r2SCAN+rVV10//rev-vdW-DF2 gives BNB on the (0001) surface of ruthenium (remark: the same calculation in rev-vdW-DF2 missed its lab check) a formation energy taking BH3(g), NH3(g) and H2(g) as reference states of -3.04 eV.
one-shot HSE06 on r2SCAN+rVV10 orbitals and geometries gives a free-standing (001) slab of polar orthorhombic (Pca21) Hf0.5Zr0.5O2 with 2 cation layers (c-axis polarization, alternating hafnium and zirconium planes, uptake of 1 OH⁻ per 26 Å² on the positive face and as many H⁺ on the negative face) (remark: this method missed its lab check; it may have no barrier to the lower form; sensitive to the arrangement of H; only metastable; the k-mesh can miss a band edge) an ionization energy from the bulk VBM at the positive polar surface of 7.74 eV and an ionisation energy I from bulk Ev at the surface with negative bound charge of 7.36 eV.
BEEF-vdW on rescaled rev-vdW-DF2 geometries predicts that Cu_Ni in NiSi(010) (Ni/Si-terminated, site depth 3.3 Å) (c > a > b cell setting) (remark: the same calculation in rev-vdW-DF2 missed its lab check on pure metals) has a Cu-for-Ni substitutional energy E_subst (reference states: pure solid Cu, pure ferromagnetic solid Ni) of 1.27 eV and a segregation energy ΔE_seg referenced to a like site 5.0 Å beneath the surface (negative values favour this site) of -0.02 eV.
one-shot HSE06 on r2SCAN+rVV10 orbitals and geometries gives an antipolar o-ZrO2 (211) film (Pbca, freestanding, 2 cation layers thick) (pristine surface, indexed using lattice parameters 10.1, 5.3 and 5.1 Å) (remark: this method missed its lab check; it may have no barrier to the lower form; only metastable; the k-mesh can miss a band edge) an ionisation potential from the bulk valence band maximum averaged over the two faces of 8.06 eV.
RPBE on r2SCAN geometries gives carbon-site cobalt (Co_C) in Ta2C (P-3m1) (chemical potentials bounded by the elemental phases or spontaneous vacancy formation, competing compounds not considered) (remark: not checked against measurements) a Co impurity formation energy in the Ta-rich limit, referenced to bulk Co of 3.69 eV and a Co impurity formation energy in the C-rich limit, referenced to bulk Co of 5.67 eV.
B3LYP-D4/C-PCM with no outer waters predicts that C2H3O3⁻ in water (singlet, protonated at alcohol O; ligand, in any protonation state: glycolate) has an O–H bond length of the H with the most positive partial charge of 0.979 Å and a zero-point energy correction of 140.9 kJ/mol.
RPBE predicts that a •Si≡O_3 centre near the polar-face 4H-SiC/SiO2 interface (4.6 Å into the amorphous SiO2 from interface 1, the Si face, (0001), of 4H-SiC against SiO2, total charge 0, reaction: Si-Cl + H2O → Si-OH + HCl) (remark: one path at one site in one model; an end point may not be fully relaxed; a higher saddle may be missing; not checked against measurements) has a relative energy of the transition structure (zero: neutral passivated defect alone + gaseous H2O) of 1.56 eV.
HSE06 on r2SCAN geometries gives an In atom (with a share of the trapped electrons; neighbours O at 2.08, 2.28, 2.32 and 2.46 Å; nearest metal Zn at 2.61 Å; 3.8 Å from the defect) at interstitial H (charge -1; as a hydroxyl; nearest metals Zn at 2.4 Å, In at 2.7 Å, In at 2.8 Å, Ga at 2.9 Å and In at 3.1 Å) in amorphous In-Ga-Zn-O (In:Ga:Zn = 2:2:1) (remark: such values missed their lab check, which had only other elements; a learned potential made the glass; metals trap two of the electrons, and in HSE06 such forms are almost never as stable as charge +1) a QCC C_Q for In-115 of -355 MHz and an EFG asymmetry parameter η of 0.51.
ωB97M-V//r2SCAN+rVV10 gives adsorbed NH3 on a fluorinated wz-ZnO (10-10) surface carrying 11.9 F atoms per nm² (molecular adsorbate, areal density 0.75 nm⁻²) (remark: not checked against measurements; the surface is metastable, as it has a lower form; a bond of the surface opens) an adsorption energy, defined as E(adsorbate/surface) − E(surface) − E(free adsorbate) of -1.34 eV.
DFT (r2SCAN) predicts that interstitial H atom in the vicinity of the a-HfO2/a-SiO2 interface (host a-HfO2, depth from interface 2: 4.0 Å, bonded neighbors: 1 O at q = +1, 3 Hf at q = -1, Fermi level: VBM of a-HfO2, reservoir: H2 molecules) (remark: one site in one model; its depth differs with its charge; not checked against measurements) has a formation energy of the -1 charge state of 3.90 eV.
RPBE//r2SCAN+rVV10 gives the reaction C (second layer) + Si (top layer) → C (top layer) + Si (second layer) (direct exchange between the top two layers; the two bonded atoms swap places directly, with no adatom or vacancy to help) on H-terminated Si(001)-(2×1) (A = 2.36 nm² per surface cell) (remark: not checked against measurements) a ΔE_rxn of -0.46 eV.
DFT (r2SCAN) gives centrosymmetric orthorhombic (Pbcn) Hf0.5Zr0.5O2 with Ga dopants on 6.25% and Ta dopants on 6.25% of the metal sites (fully relaxed Hf14Zr14Ga2Ta2O64 supercell, one special quasi-random structure) (remark: not checked against measurements) a pseudocubic lattice parameter, shortest axis of 4.914 Å, a bpc (apc ≤ bpc ≤ cpc) of 5.193 Å and a longest pseudocubic lattice parameter of 5.702 Å.
r2SCAN + spin-orbit coupling predicts that cubic Laves phase HfW2 (relaxed using the r2SCAN functional) has a ρλ at constant λ of 15.7 ×10⁻¹⁶ Ω m².
B2GP-PLYP-D3(BJ)//ωB97X-D3(BJ) predicts that the gas-phase dissociative ionization e⁻ + AlMe(CF3) → AlMe⁺ + CF3 + 2 e⁻ (remark: not checked against measurements) has a thermochemical threshold at 0 K of 9.52 eV.
ωB97M-V/C-PCM//B3LYP-D4 gives B–O hydrolysis assisted by H3PO4(aq) in borosilicate glass modeled as the B(OH)2–OSi(OH)3 cluster (1 M etchant, 3 more waters treated explicitly, associative channel) (remark: this method missed its lab check; in ωB97M-V/SMD it lies below a neighboring minimum, so is no barrier from that side) a relative Gibbs energy of TS2 (2 H transfers, 25 °C, separated reactants = 0) of 53.3 kJ/mol and a ΔG‡ for B-O bond cleavage via TS3 measured from the separated reactants at 25 °C of 54.5 kJ/mol.
rev-vdW-DF2 predicts that the reaction CH3N(CH2)NH2* → CH2N(CH2)NH2* + H* on Cu(111) (remark: this method missed its lab check) has an activation energy from the adsorbed reactant of 0.99 eV.